First-principles data

thermal ALD of Ir on Ir(111) from Ir(acac)3, then B2H6, doses: 10 Pa for 2 s then 100 Pa for 10 s, with 5 s purges, acac: acetylacetonate; a mean-field microkinetic model on r2SCAN+rVV10//rev-vdW-DF2 (worse than guessing on published processes) (remark: this model missed its lab check; the model has no sink for the precursor's carbon, so any that stays limits growth; saturation is unsure, as dense layers rebuild the surface; no growth of Ir, with solid B13C2 favoured; that may be false, as this functional puts deposition too far uphill); net Ir growth per cycle (100 °C) 0.00 atoms/nm²